{"compound": "InGa2Al3P6", "space_group": "C2", "system": "(100) surface, 17.6 Å film", "method": "HSE", "electron affinity (EA) [eV]": 4.18}
{"compound": "Pd2Si", "space_group": "P31m", "method": "MS0", "density of states N(E) averaged over approximately E_F ± 0.4 eV [states/eV per atom]": 0.213}
{"compound": "TiSnS4", "space_group": "P-3m1, trigonal", "system": "Ti_Sn^{0}, 36 atoms/cell", "method": "r2SCAN+D3(BJ)", "average nearest-neighbor outward relaxation at the defect site [Å]": -0.086, "maximum displacement of a host atom from its unrelaxed position [Å]": 0.138}
{"compound": "Si7C3Ge4", "space_group": "P1, triclinic", "system": "Sn_Si (site 6 of 7), 1-in-14 replacement", "method": "r2SCAN+SOC", "remark": "doubtful: it includes the strain energy of another functional's geometry", "substitution energy E_sub [eV]": 0.49}
{"compound": "HfZr2MoC4", "space_group": "C2/m, monoclinic", "system": "(010) facet, film thickness 6.4 Å", "method": "HSE", "WF [eV]": 3.58}
{"compound": "NiAuSn4", "space_group": "P21/c", "system": "(010) surface, 12.7 Å film", "method": "r2SCAN+rVV10", "surface energy per unit area [J m-2]": 0.68}
{"compound": "KCuS", "space_group": "P63/mmc", "system": "neutral Cu vacancy, 24-atom cell", "method": "r2SCAN+D4", "remark": "doubtful", "net spin magnetization integrated over the cell [μ_B]": 0.250, "maximum local spin moment [μ_B]": 0.044}
{"compound": "NiP2", "space_group": "Pnnm", "system": "Ag substituting for Ni, 12.5% Ag", "method": "r²SCAN", "lattice parameter along the a axis [Å]": 4.400, "cell length b [Å]": 5.519, "lattice constant c [Å]": 3.522, "mean dopant–neighbour distance over the 6 closest atoms [Å]": 2.442, "lattice volume change on a per-atom basis [%]": 3.934}